| compound | system | method | remark | length of the shortest adsorbate-to-surface C-N bond [Å] |
|---|---|---|---|---|
| CF3 on TiN(111) with surface NH groups at full coverage in the next nitrogen lattice positions | associative (non-dissociative) adsorption at 1.08 nm⁻² | rev-vdW-DF2 | an idealized termination; a bond of the surface opens | 1.35 |